Computed values

compound  functional  remark  descent saddle-point energy for the exchange mechanism, relative to the upper-edge adsorption site [eV]  Schwoebel barrier for exchange at the step edge (descent saddle less terrace saddle) [eV]
single cobalt adatom at the B-type step edge, with its triangular microfacet, on titanium (0001)  PBEsol  the same calculation in r2SCAN+rVV10 missed its lab check on barriers; the program warned about an electronic state  0.243  0.038